DFT results

Formula & Space group & Method & Calculated E$_{g}$ (direct) [eV] & experiment \\
\hline
SrTa2O6 & Pnma & PBE0 & 5.59 & band gap 4.4 eV (orthorhombic) \\